DFT results

1. reaction SiOC(CH3)(CHC(CH3)(O))* → acac* + Si* on Si-terminated CoSi2(111), acac: acetylacetonate: rev-vdW-DF2 (remark: this method missed its lab check) activation barrier from the adsorbed reactant 0.84 eV